Relaxed structures from a DFT study of atomic N adsorbed on fluorinated MgO(111), with 13.1 bridging F per nm²

They can include metastable forms and reference structures, such as a clean host or a free molecule. Learned potentials proposed many of the starting structures, and made any amorphous part.

A slab (F24Mg36NO24, net moment 3 μB), relaxed in r2SCAN+rVV10 with the first 24 atoms held:
85
Lattice="10.2758 0 0 -5.1379 8.8991 0 0 0 24" pbc="T T F"
F 3.424 0.003 5
F 8.561 0.003 5
F 0.855 1.486 5
F 5.992 1.486 5
F -1.715 2.969 5
F 3.424 2.969 5
F 0.855 4.452 5
F 5.992 4.452 5
F -1.714 5.936 5
F 3.424 5.936 5
F -4.283 7.419 5
F 0.855 7.419 5
Mg -0.002 0.003 5.961
Mg 5.136 0.003 5.961
Mg 2.567 1.486 5.961
Mg 7.705 1.486 5.961
Mg -0.002 2.969 5.961
Mg 5.136 2.969 5.961
Mg -2.571 4.452 5.961
Mg 2.567 4.452 5.961
Mg -0.002 5.936 5.961
Mg 5.136 5.936 5.961
Mg -2.571 7.419 5.961
Mg 2.567 7.419 5.961
O 1.711 0.003 7.177
O 6.849 0.003 7.177
O -0.858 1.486 7.177
O 4.28 1.486 7.177
O 1.711 2.969 7.177
O 6.849 2.969 7.177
O -0.858 4.452 7.177
O 4.28 4.452 7.177
O -3.427 5.936 7.177
O 1.711 5.936 7.177
O -0.858 7.419 7.177
O 4.28 7.419 7.177
Mg 3.424 0.003 8.388
Mg 8.561 0.003 8.388
Mg 0.854 1.486 8.388
Mg 5.992 1.486 8.389
Mg -1.715 2.969 8.389
Mg 3.423 2.969 8.388
Mg 0.854 4.452 8.388
Mg 5.992 4.452 8.388
Mg -1.715 5.936 8.388
Mg 3.423 5.936 8.388
Mg -4.284 7.419 8.388
Mg 0.854 7.419 8.388
O -0.002 0.003 9.6
O 5.136 0.003 9.599
O 2.567 1.486 9.6
O 7.705 1.486 9.6
O -0.002 2.969 9.599
O 5.136 2.969 9.6
O -2.571 4.452 9.6
O 2.567 4.452 9.6
O -0.002 5.936 9.6
O 5.136 5.936 9.599
O -2.571 7.419 9.6
O 2.567 7.419 9.6
Mg 1.711 0.003 10.816
Mg 6.849 0.002 10.815
Mg -0.858 1.486 10.815
Mg 4.279 1.486 10.815
Mg 1.711 2.969 10.816
Mg 6.849 2.969 10.817
Mg -0.858 4.453 10.815
Mg 4.279 4.452 10.815
Mg -3.427 5.936 10.815
Mg 1.711 5.936 10.816
Mg -0.858 7.419 10.816
Mg 4.28 7.419 10.816
F 3.423 0.003 11.776
F 8.561 0.003 11.776
F 0.854 1.486 11.776
F 5.992 1.485 11.775
F -1.712 2.969 11.775
F 3.424 2.969 11.776
F 0.854 4.452 11.776
F 5.991 4.454 11.775
F -1.715 5.935 11.776
F 3.423 5.936 11.776
F -4.284 7.419 11.776
F 0.854 7.419 11.776
N 6.853 2.975 14.389

A slab (F24Mg36NO24, net moment 3 μB), relaxed in r2SCAN+rVV10 with the first 24 atoms held:
85
Lattice="10.2758 0 0 -5.1379 8.8991 0 0 0 24" pbc="T T F"
F 3.424 0.003 5
F 8.561 0.003 5
F 0.855 1.486 5
F 5.992 1.486 5
F -1.715 2.969 5
F 3.424 2.969 5
F 0.855 4.452 5
F 5.992 4.452 5
F -1.714 5.936 5
F 3.424 5.936 5
F -4.283 7.419 5
F 0.855 7.419 5
Mg -0.002 0.003 5.961
Mg 5.136 0.003 5.961
Mg 2.567 1.486 5.961
Mg 7.705 1.486 5.961
Mg -0.002 2.969 5.961
Mg 5.136 2.969 5.961
Mg -2.571 4.452 5.961
Mg 2.567 4.452 5.961
Mg -0.002 5.936 5.961
Mg 5.136 5.936 5.961
Mg -2.571 7.419 5.961
Mg 2.567 7.419 5.961
O 1.711 0.003 7.177
O 6.849 0.003 7.177
O -0.858 1.486 7.177
O 4.28 1.486 7.177
O 1.711 2.969 7.177
O 6.849 2.969 7.177
O -0.858 4.452 7.177
O 4.28 4.452 7.177
O -3.427 5.936 7.177
O 1.711 5.936 7.177
O -0.858 7.419 7.177
O 4.28 7.419 7.177
Mg 3.424 0.003 8.388
Mg 8.561 0.003 8.388
Mg 0.855 1.486 8.388
Mg 5.992 1.486 8.388
Mg -1.714 2.969 8.388
Mg 3.424 2.969 8.388
Mg 0.854 4.452 8.388
Mg 5.992 4.452 8.388
Mg -1.714 5.936 8.388
Mg 3.423 5.936 8.388
Mg -4.284 7.419 8.388
Mg 0.855 7.419 8.388
O -0.002 0.003 9.6
O 5.136 0.003 9.6
O 2.567 1.486 9.6
O 7.705 1.486 9.6
O -0.002 2.969 9.599
O 5.136 2.969 9.6
O -2.571 4.452 9.599
O 2.567 4.452 9.599
O -0.002 5.936 9.6
O 5.136 5.936 9.6
O -2.571 7.419 9.599
O 2.567 7.419 9.599
Mg 1.711 0.003 10.816
Mg 6.849 0.004 10.815
Mg -0.858 1.486 10.816
Mg 4.28 1.486 10.816
Mg 1.711 2.968 10.815
Mg 6.849 2.97 10.816
Mg -0.858 4.452 10.816
Mg 4.279 4.452 10.816
Mg 1.711 5.936 10.816
Mg 6.848 5.936 10.815
Mg -0.858 7.419 10.816
Mg 4.279 7.419 10.816
F 3.424 0.003 11.776
F 8.561 0.003 11.776
F 0.855 1.486 11.776
F 5.993 1.486 11.776
F -1.714 2.97 11.776
F 3.423 2.969 11.776
F 0.855 4.451 11.774
F 5.992 4.453 11.776
F -1.716 5.936 11.775
F 3.423 5.936 11.776
F -4.284 7.419 11.776
F 0.855 7.42 11.774
N 0.019 5.935 14.392
